First-principles data

Au₂BeSiTe₄ (I4̄) by r2SCAN => bulk modulus 58 GPa
Ni₂CoHf₂MgSb₃ (I4̄m2) by r2SCAN => bulk modulus 125 GPa
VNb₃N₄ (P6̄m2) by r2SCAN => bulk modulus 329 GPa
DyRhGa5 (P4/mmm) by r2SCAN => bulk modulus 98 GPa
Nb₃TiTe₃I₅ (Cm) by r2SCAN+rVV10 => bulk modulus 28 GPa
PdSr₃O₄ (Pnma) by r2SCAN+rVV10 => bulk modulus 98 GPa
MoTaTiScC₄ (P6₃mc) by r2SCAN => bulk modulus 272 GPa
BiAlMgTe (R3m) by r2SCAN+rVV10 => bulk modulus 42 GPa
Cu₁₂Li₃Si₄ (I4̄3d) by r2SCAN => bulk modulus 129 GPa
Li2CaYPd2PbBi (P-4m2) by r2SCAN+rVV10 => bulk modulus 68 GPa
MgSiB₂O₆ (R3̄) by r2SCAN+U => bulk modulus 179 GPa
Zn₂Cu₃Ni (P4/mmm) by r2SCAN => bulk modulus 154 GPa
PtSnS4 (R-3m) by r2SCAN+rVV10 => bulk modulus 44 GPa
As2TeS2 (Pnn2) by r2SCAN+rVV10 => bulk modulus 19 GPa
PbKAs (Pnma) by r2SCAN+rVV10 => bulk modulus 19 GPa
La₂HPO₂ (Imm2) by r2SCAN+D4 => bulk modulus 68 GPa